DFT results

molybdenum disilicide [I4/mmm, no. 139], one O atom captured by the Mo monovacancy, oxygen absorbed from gaseous O2 at a site bordered by 3 Si, counting the cost of creating the vacancy by moving one Mo to its elemental phase / r2SCAN (remark: not checked against measurements; vacancy energies converge slowly with the cell's size in this crystal) / dissolution energy neglecting zero-point vibrations: 1.76 eV / ZPE-corrected solution energy: 1.79 eV